First-principles data

[r2SCAN] DyIn5Rh (space group P4/mmm): a-axis resistivity at 300 K = 13 μΩ cm, electrical resistivity along the c axis at 300 K = 19 μΩ cm
[r2SCAN] Y3Ag2Al7 (space group R-3m): a-axis resistivity at 300 K = 20 μΩ cm, electrical resistivity along the c axis at 300 K = 24 μΩ cm
[PBEsol] Ni4Pt3 (space group Immm): a-axis resistivity at 300 K = 3.4 μΩ cm, ρ_b(300 K) = 4.6 μΩ cm, electrical resistivity along the c axis at 300 K = 6.5 μΩ cm
[r2SCAN] BaAl4 (space group I4/mmm): a-axis resistivity at 300 K = 18 μΩ cm, electrical resistivity along the c axis at 300 K = 67 μΩ cm
[PBEsol+SOC] TaRu3 (space group P-6m2): a-axis resistivity at 300 K = 16 μΩ cm, electrical resistivity along the c axis at 300 K = 44 μΩ cm
[PBEsol+SOC] BaLa2Te3 (space group P-3m1): a-axis resistivity at 300 K = 35 μΩ cm, electrical resistivity along the c axis at 300 K = 57 μΩ cm
[PBEsol] GdGe2Ru2 (space group I4/mmm): a-axis resistivity at 300 K = 29 μΩ cm, electrical resistivity along the c axis at 300 K = 14 μΩ cm
[PBEsol+SOC] ZrIrSi (space group Pnma): a-axis resistivity at 300 K = 120 μΩ cm, ρ_b(300 K) = 94 μΩ cm, electrical resistivity along the c axis at 300 K = 70 μΩ cm
[r2SCAN] Cu4Ge4Y3 (space group Immm): a-axis resistivity at 300 K = 14 μΩ cm, ρ_b(300 K) = 24 μΩ cm, electrical resistivity along the c axis at 300 K = 34 μΩ cm
[r2SCAN] CaNi2Si2 (space group I4/mmm): a-axis resistivity at 300 K = 14 μΩ cm, electrical resistivity along the c axis at 300 K = 12 μΩ cm
[r2SCAN] Ag2Ca6Rh (space group P-62m): a-axis resistivity at 300 K = 26 μΩ cm, electrical resistivity along the c axis at 300 K = 24 μΩ cm
[PBEsol+SOC] MgZn2-type Re2Sc: a-axis resistivity at 300 K = 40 μΩ cm, electrical resistivity along the c axis at 300 K = 37 μΩ cm
[r2SCAN] AsPd5Sc (space group P4/mmm): a-axis resistivity at 300 K = 21 μΩ cm, electrical resistivity along the c axis at 300 K = 12 μΩ cm
[r2SCAN] Hf2Ir2La (space group I4/mmm): a-axis resistivity at 300 K = 36 μΩ cm, electrical resistivity along the c axis at 300 K = 59 μΩ cm
[r2SCAN] BCNiY (space group P4/nmm): a-axis resistivity at 300 K = 16 μΩ cm, electrical resistivity along the c axis at 300 K = 19 μΩ cm
[r2SCAN] Rh2SiY (space group P63/mmc): a-axis resistivity at 300 K = 100 μΩ cm, electrical resistivity along the c axis at 300 K = 16 μΩ cm
[r2SCAN] GeMgNi (space group Pnma): a-axis resistivity at 300 K = 32 μΩ cm, ρ_b(300 K) = 13 μΩ cm, electrical resistivity along the c axis at 300 K = 17 μΩ cm
[r2SCAN] B2Ir2La3N3 (space group I4/mmm): a-axis resistivity at 300 K = 33 μΩ cm, electrical resistivity along the c axis at 300 K = 58 μΩ cm
[r2SCAN] S3TeY4 (space group P63/mmc): a-axis resistivity at 300 K = 48 μΩ cm, electrical resistivity along the c axis at 300 K = 150 μΩ cm
[PBEsol] Co2FeSi (space group P4/mmm): a-axis resistivity at 300 K = 12 μΩ cm, electrical resistivity along the c axis at 300 K = 17 μΩ cm
[r2SCAN] L10 TiGa (space group P4/mmm): a-axis resistivity at 300 K = 12 μΩ cm, electrical resistivity along the c axis at 300 K = 27 μΩ cm
[r2SCAN] CSiTi3 (space group Cmcm): a-axis resistivity at 300 K = 15 μΩ cm, ρ_b(300 K) = 60 μΩ cm, electrical resistivity along the c axis at 300 K = 42 μΩ cm
[r2SCAN] SrRhGe3 (space group I4mm): a-axis resistivity at 300 K = 31 μΩ cm, electrical resistivity along the c axis at 300 K = 23 μΩ cm
[PBEsol] CsCl-type CdEu: a-axis resistivity at 300 K = 17 μΩ cm, ρ_b(300 K) = 22 μΩ cm, electrical resistivity along the c axis at 300 K = 22 μΩ cm